DFT results

We ran DSH on AuSBr in P-1, triclinic and found that its calculated band gap is 1.04 eV.
We ran PET-OMat-S (machine-learned potential) on CaLaPd2As2 in P-3m1, trigonal and found that its volume is 22.3 Å³/atom.
We ran HSE06 hybrid DFT on infinite-layer CaCuO2 (+3% biaxial strain parallel to (100)) and found that its density of states within about 0.2 eV of the Fermi level is 0.141 states/eV per atom, its energy relative to the unstrained cell is 12.07 meV/atom and its mean in-plane stress, positive in tension is 5.268 GPa.
We ran HSE06 hybrid DFT on InB4P3As2 in R3m, rhombohedral (at 1.5 gigapascals) and found that its volume is 14.7 Å³/atom.
We ran DFT (PBEsol) on CdZn3S2Te2 in R3m, rhombohedral and found that its formation energy is -0.49 eV/atom.
When K2PtSe2 in Cmc21, orthorhombic is calculated with SevenNet-0 (machine-learned potential) (remark: without LO-TO splitting), the highest zone-center phonon frequency is 201 cm-1.
When CuPdAs in F-43m, cubic is calculated with SOGGA, the volume is 15.6 Å³/atom.
When TiVMoRu in F-43m (on the lattice of TiVMoCo) is calculated with DFT (PBEsol), the electron-phonon coupling constant λ is 0.379 and the electrons' mean free path at 300 K is 7.936 nm.
We ran r2SCAN meta-GGA on CdZnGeO4 in Imma, orthorhombic and found that its volume is 11.6 Å³/atom.
We ran DFT-LDA on Pb4CdS4Se in R3m, rhombohedral and found that its calculated band gap is 0.24 eV.
We ran r2SCAN meta-GGA on Sr2In2O5 in I-42m, tetragonal and found that its static dielectric constant is 11.2.
We ran DFT (PBEsol) on AlBN2 in P3m1 (at 5 GPa) (remark: without LO-TO splitting) and found that its highest zone-center phonon frequency is 1036 cm-1.
We ran r2SCAN+rVV10+SOC on Cr2Pd in P4/nmm, tetragonal (at 2 gigapascals) and found that its volume is 12.4 Å³/atom.
We ran DFT (PBEsol) on Au3AgZn4 in R-3m (+2.25% shear strain between [0001] and [11-20]) and found that its calculated band gap is 0.00 eV.
We ran HSE06 hybrid DFT on Ga3Al2BAs6 in P3m1, trigonal and found that its lattice constant a is 3.921 Å, its lattice constant c is 19.29 Å, its density is 4.679 g/cm³ and its mean distance to the nearest neighbour is 2.357 Å.
When Ti4Pt4Sn3Si in P-43m, cubic is calculated with DFT (PBEsol), the formation energy is -0.88 eV/atom.
When Ga6P3As2Sb in P3m1 is calculated with PET-MAD-S 1.6 (machine-learned potential), the formation energy is -0.40 eV/atom.
When Mg2Hg2TeSe3 in Fmm2, orthorhombic is calculated with PET-MAD-S 1.6 (machine-learned potential), the volume is 29.6 Å³/atom.
When HfTa2 in P-6m2, hexagonal (fixed HfZr2 cell) is calculated with DFT (PBEsol), the density of states within about 0.2 eV of the Fermi level is 1.237 states/eV per atom, the mean Fermi velocity is 3.376 10⁵ m/s, the Drude plasma energy (mean over directions) is 4.507 eV, the Drude plasma energy (in the basal plane) is 5.023 eV, the Drude plasma energy (along c) is 3.236 eV and the resistivity times mean free path, ρλ (mean over directions) is 9.413 10⁻¹⁶ Ω m².
We ran DFT (PBEsol) on LiMgPtP in F-43m, cubic and found that its formation energy is -0.58 eV/atom.
When HgGa4P4Te in R3m, rhombohedral (-2.4% biaxial strain parallel to (0001)) is calculated with HSE06 hybrid DFT (remark: doubtful), the calculated band gap is 0.32 eV.
We ran r2SCAN meta-GGA on TiNb2Al2 in P4/mbm and found that its density is 5.617 g/cm³, its mean distance to the nearest neighbour is 2.608 Å, its lattice constant a is 7.013 Å, its lattice constant c is 3.458 Å and its mean distance from the Nb site to its 6 nearest neighbours is 2.705 Å.
When Ga3AlB3N7 in R3m, rhombohedral is calculated with r2SCAN meta-GGA, the calculated smallest direct gap is 3.699 eV.
When ThSi2-type YSi2 (+3% axial strain along [100] at fixed cross-section) is calculated with DFT (PBEsol), the lowest optical phonon at the zone centre (negative if imaginary) is 93.66 cm⁻¹.
When Ti6AgGa in P-6m2, hexagonal is calculated with r2SCAN+SOC (remark: doubtful: the average over energy may be far from the value at the Fermi level itself, and can even change the other way), the density of states within about 0.2 eV of the Fermi level is 1.431 states/eV per atom.
When LiRbKSb in F-43m, cubic is calculated with HSE06 hybrid DFT, the calculated band gap is 0.48 eV.
We ran PET-OMat-S (machine-learned potential) on Co2HfSi2 in I4/mmm, tetragonal (-1% biaxial strain parallel to (110)) and found that its energy relative to the unstrained cell is 3.204 meV/atom and its mean in-plane stress, positive in tension is -3.926 GPa.
When In7P6As in R3m, rhombohedral is calculated with PET-MAD-S 1.6 (machine-learned potential) (remark: without LO-TO splitting), the highest zone-center phonon frequency is 332 cm-1.
When KAg3HfSe4 in P-43m, cubic is calculated with PET-OMat-S (machine-learned potential), the shear modulus (Hill average) is 4.79 GPa, the Young's modulus (Hill average) is 13.60 GPa, the elastic constant C11 is 42.98 GPa, the elastic constant C12 is 20.58 GPa, the elastic constant C44 is 2.49 GPa and the Poisson's ratio (Hill average) is 0.419.
When Ba2N2F in C2/c, monoclinic (-2% biaxial strain parallel to (001)) is calculated with r2SCAN meta-GGA (remark: without LO-TO splitting), the highest zone-center phonon frequency is 1326 cm-1.
When Sc6NiRu2Ir3 in C2/m, monoclinic is calculated with r2SCAN+rVV10, the formation energy is -0.89 eV/atom.
We ran r2SCAN meta-GGA on SnPb5O8 in P-1, triclinic (remark: doubtful: it includes the strain energy of another functional's geometry) and found that its formation energy is -1.31 eV/atom.